DFT results

Ti4ZnIn3 [P4/mmm] / r2SCAN / bulk elastic modulus: 103 GPa
HfZrO [P2_1/c] / r2SCAN / bulk elastic modulus: 174 GPa
Zr2ZnAs [Amm2] / r2SCAN / bulk elastic modulus: 129 GPa
Gd2WO6 [C2/c] / r2SCAN / bulk elastic modulus: 125 GPa
YPdAu [I4mm] / r2SCAN / bulk elastic modulus: 108 GPa
Cu2NbV3(PO4)6 [P1] / r2SCAN+U / bulk elastic modulus: 83 GPa
HfNb3Ga2C2 [P3m1] / r2SCAN / bulk elastic modulus: 180 GPa
Y3CuSnSe7 [P6_3] / r2SCAN / bulk elastic modulus: 54 GPa